Within r2SCAN+rVV10 shifted to the HSE06 gap, C8H15N3S in P-1 is found to have a n_∞ of 1.75, an ε_∞ of 3.07, a real part of the complex refractive index at 589 nm of 1.79, a birefringence Δn at long wavelengths of 0.316, an optical anisotropy Δn (589 nm) of 0.373 and a ν_d of 23.
HfInSbO6 in P-31c was studied in r2SCAN shifted to the HSE06 gap, where its n_∞ equals 1.98, its ε_∞ equals 3.90, its real part of the complex refractive index at 589 nm equals 2.01, its birefringence Δn at long wavelengths equals 0.104, its optical anisotropy Δn (589 nm) equals 0.108 and its ν_d equals 36.
Within r2SCAN+rVV10 shifted to the HSE06 gap, chalcopyrite AlAgTe2 is found to have a n_∞ of 2.72, an ε_∞ of 7.42, a real part of the complex refractive index at 589 nm of 3.06, a birefringence Δn at long wavelengths of 0.032, an optical anisotropy Δn (589 nm) of 0.025 and a threshold energy for direct absorption of 1 per micrometer of 2.30 eV.
VN3S2Br2 in P-1 was studied in r2SCAN+rVV10 shifted to the HSE06 gap, where its n_∞ equals 2.45, its ε_∞ equals 5.98, its real part of the complex refractive index at 589 nm equals 2.65, its birefringence Δn at long wavelengths equals 0.470, its optical anisotropy Δn (589 nm) equals 0.653 and its threshold energy for direct absorption of 1 per micrometer equals 1.64 eV.
Fr2NiO2 in I4/mmm was studied in r2SCAN+U+rVV10 shifted to the HSE06 gap, where its n_∞ equals 1.83, its ε_∞ equals 3.34, its real part of the complex refractive index at 589 nm equals 1.87, its birefringence Δn at long wavelengths equals 0.210, its optical anisotropy Δn (589 nm) equals 0.249 and its ν_d equals 24.
Within r2SCAN+U shifted to the HSE06 gap, SnIn2CoO6 in R3 is found to have a n_∞ of 2.03, an ε_∞ of 4.10, a real part of the complex refractive index at 589 nm of 2.09, a birefringence Δn at long wavelengths of 0.049, an optical anisotropy Δn (589 nm) of 0.055 and a threshold energy for direct absorption of 1 per micrometer of 3.30 eV.
Na2Ca3B5O18S2H2Cl in C2/c was studied in r2SCAN shifted to the HSE06 gap, where its n_∞ equals 1.61, its ε_∞ equals 2.58, its real part of the complex refractive index at 589 nm equals 1.62, its birefringence Δn at long wavelengths equals 0.020, its optical anisotropy Δn (589 nm) equals 0.021 and its ν_d equals 79.
Mo3Te4Se2 in P3m1 was studied in r2SCAN+rVV10 shifted to the HSE06 gap, where its n_∞ equals 3.81, its ε_∞ equals 14.6, its real part of the complex refractive index at 589 nm equals 4.60, its birefringence Δn at long wavelengths equals 0.858, its optical anisotropy Δn (589 nm) equals 1.109 and its threshold energy for direct absorption of 1 per micrometer equals 1.38 eV.
Within r2SCAN+U shifted to the HSE06 gap, Mn2ZnO4 in Cm is found to have a n_∞ of 2.27, an ε_∞ of 5.17, a real part of the complex refractive index at 589 nm of 2.47, a birefringence Δn at long wavelengths of 0.119, an optical anisotropy Δn (589 nm) of 0.190 and a threshold energy for direct absorption of 1 per micrometer of 2.32 eV. Experiment gives Mn2ZnO4 (hetaerolite, I41/amd) a refractive index of 2.34 (at 589 nm, in the basal plane).
Within r2SCAN+U shifted to the HSE06 gap, TiCoTeO6 in P-31c is found to have a n_∞ of 2.14, an ε_∞ of 4.57, a real part of the complex refractive index at 589 nm of 2.21, a birefringence Δn at long wavelengths of 0.161, an optical anisotropy Δn (589 nm) of 0.180 and a ν_d of 19.
C5H7AgO2 in P2_1/c was studied in r2SCAN+rVV10 shifted to the HSE06 gap, where its n_∞ equals 1.80, its ε_∞ equals 3.24, its real part of the complex refractive index at 589 nm equals 1.84, its birefringence Δn at long wavelengths equals 0.158, its optical anisotropy Δn (589 nm) equals 0.194 and its ν_d equals 24.
Within r2SCAN shifted to the HSE06 gap, PuFeTl2O8 in P-1 is found to have a n_∞ of 2.55, an ε_∞ of 6.53, a real part of the complex refractive index at 589 nm of 2.78, a birefringence Δn at long wavelengths of 0.636, an optical anisotropy Δn (589 nm) of 0.891 and a threshold energy for direct absorption of 1 per micrometer of 1.57 eV.
Pt3CoO6 in Cmmm was studied in r2SCAN+U shifted to the HSE06 gap, where its n_∞ equals 3.03, its ε_∞ equals 9.19, its real part of the complex refractive index at 589 nm equals 2.95, its birefringence Δn at long wavelengths equals 0.467, its optical anisotropy Δn (589 nm) equals 0.472 and its threshold energy for direct absorption of 1 per micrometer equals 1.50 eV.
Ga4Sb3As in I-42m was studied in r2SCAN+rVV10 shifted to the HSE06 gap, where its n_∞ equals 3.63, its ε_∞ equals 13.2, its real part of the complex refractive index at 589 nm equals 4.74, its birefringence Δn at long wavelengths equals 0.009, its optical anisotropy Δn (589 nm) equals 0.007 and its threshold energy for direct absorption of 1 per micrometer equals 0.95 eV. In the lab, GaAs0.25Sb0.75 (alloy) shows an electronic permittivity of 12.1 (film, 77 K, spectral thermal emittance).
HfMgTeO6 in P-31c was studied in r2SCAN shifted to the HSE06 gap, where its n_∞ equals 1.90, its ε_∞ equals 3.60, its real part of the complex refractive index at 589 nm equals 1.93, its birefringence Δn at long wavelengths equals 0.122, its optical anisotropy Δn (589 nm) equals 0.130 and its ν_d equals 43.
Within r2SCAN shifted to the HSE06 gap, Ba2SiO2S2 in P21/m is found to have a n_∞ of 1.97, an ε_∞ of 3.90, a real part of the complex refractive index at 589 nm of 2.02, a birefringence Δn at long wavelengths of 0.073, an optical anisotropy Δn (589 nm) of 0.081 and a ν_d of 30.
Within r2SCAN shifted to the HSE06 gap, PaCd2Na3S6 in C2/m is found to have a n_∞ of 2.30, an ε_∞ of 5.28, a real part of the complex refractive index at 589 nm of 2.43, a birefringence Δn at long wavelengths of 0.114, an optical anisotropy Δn (589 nm) of 0.155 and a ν_d of 12.
Within r2SCAN shifted to the HSE06 gap, BiLa2O5 in C2 is found to have a n_∞ of 2.12, an ε_∞ of 4.51, a real part of the complex refractive index at 589 nm of 2.24, a birefringence Δn at long wavelengths of 0.051, an optical anisotropy Δn (589 nm) of 0.038 and a threshold energy for direct absorption of 1 per micrometer of 2.57 eV.
TlPbTeI in R3m was studied in r2SCAN shifted to the HSE06 gap + SOC, where its n_∞ equals 3.35, its ε_∞ equals 11.2, its real part of the complex refractive index at 589 nm equals 4.21, its birefringence Δn at long wavelengths equals 0.035, its optical anisotropy Δn (589 nm) equals 0.055 and its threshold energy for direct absorption of 1 per micrometer equals 1.03 eV.
Within r2SCAN+U shifted to the HSE06 gap, Li2InVF6 in P1 is found to have a n_∞ of 1.60, an ε_∞ of 2.56, a real part of the complex refractive index at 589 nm of 1.63, a birefringence Δn at long wavelengths of 0.033, an optical anisotropy Δn (589 nm) of 0.036 and a ν_d of 31.
Na2MnSe3 in C2/m was studied in r2SCAN shifted to the HSE06 gap, where its n_∞ equals 3.44, its ε_∞ equals 11.8, its real part of the complex refractive index at 589 nm equals 2.55, its birefringence Δn at long wavelengths equals 0.672, its optical anisotropy Δn (589 nm) equals 0.343 and its threshold energy for direct absorption of 1 per micrometer equals 1.07 eV.
Within r2SCAN+rVV10 shifted to the HSE06 gap, NpEr3K3S8 in R-3m is found to have a n_∞ of 2.09, an ε_∞ of 4.36, a real part of the complex refractive index at 589 nm of 2.16, a birefringence Δn at long wavelengths of 0.140, an optical anisotropy Δn (589 nm) of 0.170 and a ν_d of 19.
C7H12AgBrN2O7S in P-1 was studied in r2SCAN+rVV10 shifted to the HSE06 gap, where its n_∞ equals 1.72, its ε_∞ equals 2.98, its real part of the complex refractive index at 589 nm equals 1.76, its birefringence Δn at long wavelengths equals 0.268, its optical anisotropy Δn (589 nm) equals 0.298 and its ν_d equals 26.
C12H8CuIN4 in P-1 was studied in r2SCAN+rVV10 shifted to the HSE06 gap, where its n_∞ equals 1.90, its ε_∞ equals 3.60, its real part of the complex refractive index at 589 nm equals 2.00, its birefringence Δn at long wavelengths equals 0.346, its optical anisotropy Δn (589 nm) equals 0.360 and its threshold energy for direct absorption of 1 per micrometer equals 2.44 eV.